1. D022 Al3Ta, -2.4% biaxial strain in the (110) plane: DFT (PBEsol) lowest Γ-point phonon frequency excluding acoustic modes (imaginary reported as negative) 174.5 cm⁻¹